First-principles data

r2SCAN+rVV10 predicts that Ag (111)/rock salt-structured HfC (110) has an equilibrium interfacial distance d_0 of 2.29 Å. HSE06+SOC predicts that the junction between Ga0.75In0.25As and In0.5Al0.5As0.375P0.625 on a (001) In0.25Al0.75As substrate has a valence band offset ΔE_v (positive if lower in In0.5Al0.5As0.375P0.625) of 0.518 eV and a calculated band gap E_g of Ga0.75In0.25As of 0.860 eV. r2SCAN+rVV10 predicts that the Pm-3m AuZn (100)/Fm-3m Rb2TeCl6 (100) interface has a d_min (film–substrate) of 2.36 Å and an interface dipole of 1.13 eV. r2SCAN+rVV10 gives I4/mmm TiH2(112) on Pnma YF3(010) a d_min (film–substrate) of 2.12 Å and an interface dipole of 0.949 eV. r2SCAN+rVV10 gives P63/mmc Mg(0001) on I4/mmm La2O2Te(101), fit 4 (remark: this method failed a lab check: work of separation) a work of interfacial separation of 0.670 J/m^2. r2SCAN+rVV10 predicts that Im-3m Ta(110) on Pnna BiTaO4(010) has a d_min (film–substrate) of 1.93 Å and an interface dipole of 2.17 eV. r2SCAN+rVV10 with HSE06 band edges gives Pnma BaH2 (001) with a Fddd RuGa2 (010) overlayer, fit 2 a valence band offset ΔE_v (positive if lower in BaH2) of 2.50 eV and a conduction band offset ΔE_c (positive if lower in BaH2) of -0.796 eV. r2SCAN+rVV10 with HSE06 band edges predicts that the R-3m Bi (01-12)/R-3m Ba3V2O8 (0001) interface (remark: this method failed a lab check: a barrier's change between two metals on one substrate) has a Schottky barrier to the conduction band of 2.98 eV and a Schottky barrier to the valence band of 2.36 eV. r2SCAN+rVV10 predicts that the Fd-3m YNi2 (100)/Pm-3m Sr3BiN (100) interface, fit 2 (remark: this method failed a lab check: work of separation) has a work of interfacial separation of 1.76 J/m^2. r2SCAN+rVV10 with HSE06 band edges gives P-3m1 PtS2 (0001) with a Pmn21 Cu2ZnSiS4 (010) overlayer a valence band offset ΔE_v (positive if lower in PtS2) of 0.156 eV and a conduction band offset ΔE_c (positive if lower in PtS2) of 1.66 eV. r2SCAN+rVV10 with HSE06 band edges gives Pna21 ZnGeN2(010) on I-4 Cu2ZnSnS4(100) a valence band offset ΔE_v (positive if lower in Cu2ZnSnS4) of -1.34 eV and a conduction band offset ΔE_c (positive if lower in Cu2ZnSnS4) of 0.593 eV. r2SCAN+rVV10 with HSE06 band edges gives the P-6m2 LiPd (10-10)/I41/a SrMoO4 (001) interface (remark: this method failed a lab check: a barrier's change between two metals on one substrate) a Schottky barrier to the conduction band of 0.675 eV and a Schottky barrier to the valence band of 4.51 eV. r2SCAN+rVV10 gives the Fm-3m SrSe (100)/F-43m GaSb (100) interface a work of interfacial separation of 0.617 J/m^2, a d_min (film–substrate) of 2.65 Å and an interface dipole of -1.44 eV. r2SCAN+rVV10 predicts that P6222 NbSi2(0001) on P212121 BaSiO3(001) has a d_min (film–substrate) of 1.90 Å and an interface dipole of 2.95 eV. r2SCAN+rVV10 with HSE06 band edges predicts that P-4m2 AlInAs2 (112) [zincblende (110)] with a F-43m BAs (110) overlayer has a valence band offset ΔE_v (positive if lower in AlInAs2) of 0.583 eV and a conduction band offset ΔE_c (positive if lower in AlInAs2) of 0.939 eV. r2SCAN with HSE06 band edges gives a Co3Cr electrode on amorphous ZrO2 (remark: a learned potential made the glass; doubtful) a Schottky barrier to the valence band of 3.55 eV.